Calculated properties

According to ωB97M-V//ωB97X-D3(BJ), the gas-phase dissociation BrF2⁻ → BrF + F⁻ (remark: not checked against measurements) has a 0 K dissociation energy of 2.44 eV.
At the ωB97M-V//ωB97X-D3(BJ) level, the unimolecular decomposition MnH(CO)₃⁻ → H + Mn(CO)₃⁻ in vacuum (remark: not checked against measurements; spin-contaminated; a ground state's spin is unsure) shows a 0 K dissociation energy of 2.95 eV.
According to ωB97M-V//ωB97X-D3(BJ), rearranged TiH₃Cl⁺ → TiH₂Cl + H⁺ (gas phase) (remark: not checked against measurements) has a 0 K dissociation energy of 7.94 eV.
According to ωB97M-V//ωB97X-D3(BJ), the gas-phase dissociation n-C3F7OCF=CF2⁻ → CF2CFOCF2CF2 + CF3⁻ (parent molecule: perfluoro(propyl vinyl ether)) (remark: not checked against measurements) has a 0 K dissociation energy of 2.60 eV.